Calculated properties

Calculations on LuSnSbO$_{6}$ [P312, #149] with perturbation theory (r²SCAN) yield an electronic dielectric constant supplied to AMSET of 3.8.
With r²SCAN, we obtain for Sc2Zr2O7 [Fd-3m] a calculated band gap of 2.33 eV.
Calculations on InAsSe [Pnma, #62] with vdW-DF-cx yield a V/N of 25.8 Å^3/atom.
Calculations on NiCuAl [P4mm] with r²SCAN yield a hyperbolic bandwidth of 0.00 eV, a chroma C* of 12, a L* value of 79.3, an a* (CIE 1976 L*a*b*) of 3, a colour coordinate b* of 11 and a minimum plasma frequency over polarization directions of 6.07 eV.
With Boltzmann equation in the hybrid HSE06, we obtain for stannite-type CuZn$_{2}$InSe$_{4}$ a relative coherence contribution to the lattice thermal conductivity at 300 K (BTE, HSE06) of 1.88 %, a κ$_{L}$ anisotropy (max/min) at 300 K from the HSE06 phonon BTE of 1.04, a phonon thermal conductivity κ$_{ph}$ in the direction where it is lowest, from the Boltzmann equation with HSE06 at 300 K of 7.77 W/(m·K), an average fractional linewidth Γ/ω at T = 300 K from the HSE06 phonon BTE of 1.70 % and an orientation-averaged phonon thermal conductivity at 300 K calculated with the HSE06 hybrid functional of 7.9 W/(m·K).
Calculations on InGeS [R$\bar{3}$m, #166] with r²SCAN+rVV10 yield a V/N of 25.3 Å^3/atom.
Calculations on PmSe [Fm$\bar{3}$m, #225] with r²SCAN+rVV10 yield a bulk modulus of 84 GPa.
Calculations on the (20$\bar{2}$1) surface of Fe$_{3}$GaSi$_{2}$ [P6/mmm, #191] with r²SCAN yield a specific surface energy of 1.95 J/m2.